Simulation summary

Formula; System; Theory; Remark; Result
butane adsorbed on hydroxylated α-Al2O3(0001), with 15.3 bridging OH per nm²; adsorbed without dissociation, 0.73/nm²; r2SCAN+rVV10; -; min. nonbonded d(H···H), adsorbate-surface 2.03 Å
2,2,6,6-tetramethyl-3,5-heptanedione (enol) adsorbed on amorphous Si3N4 with 4.3 NH2 and 4.3 NH per nm²; coverage 0.43 per nm², intact; r2SCAN+rVV10; "one small patch, and a learned potential made the glass; the surface is metastable, as it has a lower form; at best metastable, as a reacted form is lower in r2SCAN+rVV10"; "min. nonbonded d(H···H), adsorbate-surface 2.13 Å; largest change in oxygen-hydrogen bond length on adsorption -0.013 Å"
HNMe2 adsorbed on α-cristobalite SiO2(101) with 4.9 Si-CH3 per nm²; adsorbed without dissociation, 0.61/nm²; r2SCAN+rVV10; -; min. nonbonded d(H···H), adsorbate-surface 2.13 Å
Si2H6 adsorption complex on O-terminated TiN(111), with the O overlayer continuing the N sublattice at 1 ML and one third of its atoms bonded to H; adsorbed without dissociation, 1.08/nm²; r2SCAN+rVV10; an idealized termination; "min. nonbonded d(H···H), adsorbate-surface 1.99 Å; largest Δr(Si–Si) upon adsorption 0.007 Å; largest change in silicon-hydrogen bond length on adsorption 0.003 Å"
SiH3(NMe2) adsorbed on Si(110), with one H on each top Si atom; adsorbed without dissociation, 0.80/nm²; r2SCAN+rVV10; -; "min. nonbonded d(H···H), adsorbate-surface 2.27 Å; largest change in silicon-nitrogen bond length on adsorption 0.011 Å"
HCOOH adsorbate on 4H-SiC(0001) with a complete Si–H termination layer; adsorbed without dissociation, 1.02/nm²; r2SCAN+rVV10; -; "min. nonbonded d(H···H), adsorbate-surface 1.97 Å; largest change in carbon-oxygen bond length on adsorption -0.004 Å; largest change in oxygen-hydrogen bond length on adsorption 0.003 Å; largest change in carbon-hydrogen bond length on adsorption 0.001 Å"
HCl adsorbed on Ge(110), with one H on each top Ge atom; coverage 0.74 per nm², intact; r2SCAN+rVV10; -; "min. nonbonded d(H···H), adsorbate-surface 1.82 Å; largest change in chlorine-hydrogen bond length on adsorption 0.012 Å"